Computed values

1. VRuCoSi3 in R3m, +1% biaxial strain in the (0001) plane: HISS electronic DOS in a window of about ±0.2 eV centered on the Fermi energy 0.335 states/eV per atom, E(ε) − E(0) 2.974 meV/atom, ⟨σ_∥⟩ (tension positive) 3.450 GPa
2. BaPtAuIn in R3m: hybrid DFT (HSE06) electronic DOS in a window of about ±0.2 eV centered on the Fermi energy 0.414 states/eV per atom, average Fermi velocity 7.404 10⁵ m/s